Si_Co in CoSi(100) (Co/Si termination, site depth 3.0 Å) was studied in rev-vdW-DF2 (remark: metastable, as a structure with a displaced host atom lies lower), where its Si height above the topmost atoms of the clean surface equals -2.83 Å, its Si off-centering distance equals 0.24 Å, its distance between Si and the closest Co atom equals 2.39 Å, its shortest distance from the Si atom to another Si atom equals 2.47 Å, its Bader charge on Si equals 0.27 e and its maximum host-atom displacement equals 0.41 Å.